Calculated properties

Q: What does r2SCAN meta-GGA give for TiPd6Te (P4/mmm)?
A: The theoretical fundamental gap including spin–orbit effects is 0.00 eV.

Q: What does r2SCAN meta-GGA give for IrInGa (P-62m)?
A: The theoretical fundamental gap including spin–orbit effects is 0.00 eV.

Task: estimate the HSE06 hybrid DFT result for Sr2IrPdN (P4/mmm).
Answer: theoretical fundamental gap including spin–orbit effects 0.00 eV

Task: estimate the r2SCAN meta-GGA result for TiAu6In (C2/m).
Answer: theoretical fundamental gap including spin–orbit effects 0.00 eV